Mo4VCo5 (P4/mmm)
functional: DFT-PBEsol
density: 9.883 g cm⁻³
⟨d$_{NN}$⟩: 2.569 Å
a: 2.607 Å
unit-cell parameter c: 18.04 Å
average nearest-neighbor distance at the 12-coordinate Mo site: 2.600 Å

PSbSe (P4/nmm)
functional: DFT-PBEsol
density: 5.947 g cm⁻³
⟨d$_{NN}$⟩: 2.758 Å
a: 3.624 Å
unit-cell parameter c: 9.850 Å
average nearest-neighbor distance at the 9-coordinate Sb site: 3.003 Å

yttrium cobalt telluride Y$_4$CoTe$_3$ (Cmmm)
functional: DFT-r2SCAN
density: 5.873 g cm⁻³
⟨d$_{NN}$⟩: 2.807 Å
a: 8.934 Å
b: 12.22 Å
unit-cell parameter c: 4.132 Å
average nearest-neighbor distance at the 6-coordinate Co site: 2.764 Å

Bi$_2$Ge$_2$O$_7$ (Fd-3m)
functional: DFT-HSE06
density: 8.607 g cm⁻³
⟨d$_{NN}$⟩: 2.004 Å
a: 10.14 Å
average nearest-neighbor distance at the 6-coordinate Ge site: 1.932 Å

intermetallic Co$_2$NiRuAl$_4$ (Pmm2)
functional: DFT-PBEsol
density: 6.726 g cm⁻³
⟨d$_{NN}$⟩: 2.455 Å
a: 2.949 Å
b: 4.018 Å
unit-cell parameter c: 8.033 Å
average nearest-neighbor distance at the 14-coordinate Ru site: 2.680 Å

TeSe2 (Pa-3)
functional: r2SCAN+D3(BJ)
density: 5.929 g cm⁻³
⟨d$_{NN}$⟩: 2.797 Å
a: 6.839 Å
minimum nearest-neighbour distance for Te: 2.797 Å

intermetallic ZrPt$_4$Au$_4$ (I4/mmm)
functional: DFT-r2SCAN
density: 18.32 g cm⁻³
⟨d$_{NN}$⟩: 2.826 Å
a: 8.522 Å
unit-cell parameter c: 4.143 Å
average nearest-neighbor distance at the 12-coordinate Pt site: 2.876 Å

lanthanum scandium oxide (LaScO$_3$) (P2/c)
functional: DFT-PBEsol
density: 5.787 g cm⁻³
⟨d$_{NN}$⟩: 2.141 Å
a: 5.713 Å
b: 7.163 Å
unit-cell parameter c: 6.514 Å
angle between the a and c axes of the conventional cell: 93.40 deg
observed: LaScO3 (perovskite, Pnma): density 5.786 g/cm³ (from unit-cell volume)

intermetallic MnPtCoAl (F-43m)
functional: DFT-r2SCAN
density: 10.54 g cm⁻³
⟨d$_{NN}$⟩: 2.580 Å
a: 5.959 Å
average nearest-neighbor distance at the 8-coordinate Pt site: 2.580 Å

Fe2CoB2 (P4/mbm)
functional: DFT-PBEsol
density: 7.723 g cm⁻³
⟨d$_{NN}$⟩: 2.018 Å
a: 5.391 Å
unit-cell parameter c: 2.845 Å
average nearest-neighbor distance at the 4-coordinate Co site: 2.145 Å

AlCNNb (C2/m)
functional: DFT-r2SCAN
density: 5.981 g cm⁻³
⟨d$_{NN}$⟩: 2.113 Å
a: 10.17 Å
b: 3.028 Å
unit-cell parameter c: 5.326 Å
angle between the a and c axes of the conventional cell: 98.82 deg

potassium copper bromide K$_2$Cu$_3$Br$_5$ (C2/m)
functional: DFT-r2SCAN
density: 4.335 g cm⁻³
⟨d$_{NN}$⟩: 2.637 Å
a: 14.48 Å
b: 4.054 Å
unit-cell parameter c: 9.512 Å
angle between the a and c axes of the conventional cell: 113.5 deg